Calculated properties

At the r²SCAN level, an Ir_C center in diamond (carbon) (in the q = +1 charge state) shows a direction-independent on-site spring constant k of iridium of 55.7 eV/Å². According to GGA-PBEsol, Ir on C's site in 3C-SiC (F-43m) (charge +1) (remark: from a small supercell, whose images affect the defect strongly) has a direction-independent on-site spring constant k of iridium of 28.0 eV/Å². At the HSE level, an Ir_Si center in diamond cubic silicon (in the q = +1 charge state) (remark: from a small supercell, whose images affect the defect strongly) shows a direction-independent on-site spring constant k of iridium of 18.0 eV/Å². At the HSE level, Ir on Al's site in wurtzite AlN (P63mc) (charge +2) (remark: from a small supercell, whose images affect the defect strongly) shows a smallest eigenvalue of the on-site force-constant matrix of Ir of 17.5 eV/Å², an on-site IFC of Ir (intermediate axis) of 34.4 eV/Å² and an on-site spring constant k_max of iridium in the direction of greatest stiffness of 34.4 eV/Å². According to GGA-PBEsol, an Ir_Al center in corundum (aluminum oxide) (neutral charge state) has a smallest eigenvalue of the on-site force-constant matrix of Ir of 43.0 eV/Å², an on-site IFC of Ir (intermediate axis) of 46.5 eV/Å² and an on-site spring constant k_max of iridium in the direction of greatest stiffness of 46.5 eV/Å².